Within r²SCAN+rVV10, MoCl5 adsorbed on a full inhibitor layer of 1-hexene (bound by BuCHCH2 → C6H11* + ½ H2; 3.4 per nm²), less one molecule per cell, on bare W(110) (1.48 nm² cell) is found to have a minimum Cl(molecule)–W(surface) distance of 2.48 Å, a minimum Mo(molecule)–W(surface) distance of 2.81 Å, a h(Mo) of the precursor above the uppermost heavy atom of the unperturbed layer of -3.0 Å and a Q$_{Bader}$(adsorbate) of -1.83 e.